Mg 3-atom cluster supported on TiN(111) with a complete O layer occupying the next layer of N sites, unreacted with the surface / r2SCAN+rVV10 (remark: this method missed its lab check; an idealized termination) / E(heaped or upright) − E(flat-lying): 1.50 eV